DFT results

At the LDA level, a nanosheet of 1T-chromium ditelluride in P-3m1, #164 (3-layer slab) shows an E<sub>vac</sub> − E<sub>F</sub> of 5.26 eV.

At the PBE level, the (010) surface of Nb2AsP in Imm2 (5.1 Å film) shows an E<sub>vac</sub> − E<sub>F</sub> of 4.06 eV.

According to PBEsol, Sc substituting for Zr in BeZrB in P-6m2 (1 in 8) has a substitutional energy of 0.88 eV.

At the MS2 level, the (010) surface of Ge2N2O in Cmc21 (11.7 Å film) (remark: doubtful: it includes the strain energy of another functional's geometry) shows a specific surface energy of 1.59 J m⁻².

According to optB88-vdW, a neutral vacant Ru site (next to 4 Pt and 8 Ru) in Ru<sub>3</sub>Pt<sub>5</sub> in C2/m, #12 (24-atom supercell, Ru-rich conditions) (remark: doubtful: it includes the strain energy of another functional's geometry) has a ΔE<sub>f</sub> of 1.59 eV.

According to HSE06, CaHF in F-43m has a computed E<sub>gap</sub> of 6.23 eV.

When the (001) surface of Cu (Fm-3m) is measured, the work function is 4.59 eV (fcc, single crystal, (001) face). At the PBEsol level, the (001) face of Cu (copper) (film thickness 10.9 Å) shows an E<sub>vac</sub> − E<sub>F</sub> of 4.66 eV.

According to PBEsol, the (001) face of CoFe in P2/c, #13 (film thickness 3.4 Å) has a density of states within about 0.2 eV of the Fermi energy of 1.001 states/eV per atom, a spin polarization near E<sub>F</sub> of -66.62 % and a maximum local spin moment of 2.785 Bohr magnetons.

At the PBEsol level, the (10-10) face of Pt<sub>2</sub>Al<sub>3</sub> in P-3m1, #164 (film thickness 10.9 Å) shows an E<sub>vac</sub> − E<sub>F</sub> of 4.79 eV.

According to RPBE, the (100) face of γ-TiCu in P4/nmm, #129 (film thickness 9.4 Å) has an E<sub>vac</sub> − E<sub>F</sub> of 3.44 eV.

At the PBEsol level, HfWO<sub>5</sub> in Pmc2<sub>1</sub>, #26 shows a bulk elastic modulus of 19 GPa.

According to PET-OMAD-S (machine-learned potential), the (001) face of tetragonal copper(I) sulfide (film thickness 5.2 Å) has a specific surface energy of 0.58 J m⁻².

At the PBE level, SnGeSSe in R3m (remark: doubtful) shows a harmonic mean of the directional hole effective masses of 0.270 m_0.

At the SevenNet-l3i5 (machine-learned potential) level, a neutral Se-on-S antisite in Hg<sub>2</sub>SSe in P3m1, #156 (pure-element reservoirs, 36-atom supercell) shows a ΔE<sub>f</sub> of -0.17 eV.

At the r2SCAN+D3(BJ) level, a neutral vacant N site in SrN<sub>2</sub> (strontium diazenide) in I4/mmm, #139 (simulation box of 24 atoms) shows a density of states within about 0.4 eV of the Fermi energy of 0.521 states/eV per atom.

According to PBEsol, a sheet of Mg4I5Br3 has a VBM depth below vacuum of 6.42 eV.

According to r2SCAN, orthorhombic perovskite calcium ruthenium trioxide has a density of states within about 0.4 eV of the Fermi energy of 0.323 states/eV per atom, a spin polarization near E<sub>F</sub> of -93.29 % and a maximum local spin moment of 1.135 Bohr magnetons.

According to PBE, the (100) face of orthorhombic palladium diselenide (film thickness 9.5 Å) has an average nearest-neighbor distance ⟨d<sub>NN</sub>⟩ of 2.476 angstrom, a slab thickness between the outermost nuclei of 7.837 angstrom and a min. internuclear distance of 2.400 angstrom.

Measurements on SiO2 (quartz, P3121) find a mean surface energy of 0.78 J/m² (powder). At the r2SCAN+D4 level, the (0001) surface of alpha-quartz SiO2 in P3221 (5.5 Å film) (remark: doubtful: it includes the strain energy of another functional's geometry) shows a specific surface energy of 2.65 J m⁻².

According to PBE+D3(BJ), a nanosheet of BiTeCl (bismuth tellurochloride) in P6<sub>3</sub>mc, #186 (2-layer slab) (remark: doubtful) has a VBM depth below vacuum of 6.85 eV.

At the SevenNet-0 (machine-learned potential) level, Lu<sub>3</sub>Sc<sub>5</sub>Te in P-62m, #189 shows a bulk elastic modulus of 59 GPa.

At the r2SCAN level, Ba<sub>2</sub>ZrTiO<sub>6</sub> in Fm-3m, #225 (remark: doubtful) shows a harmonic mean of the directional hole effective masses of 1.240 m_0.

At the GFN1-xTB (tight binding) level, P replacing S (site 3 of 4) in WMoS<sub>4</sub> in P-3m1, #164 (1 out of 32) (remark: doubtful: it relaxed to a cell whose proportions differ from the given one's by over 8%) shows a computed gap between the highest occupied and lowest unoccupied levels of 0.000 eV.

According to MACE-MPA-0 (machine-learned potential), neutral O at an interstitial site in HfNbN<sub>2</sub> in P3m1, #156 (pure-element reservoirs, 36-atom supercell) has a ΔE<sub>f</sub> of 0.03 eV.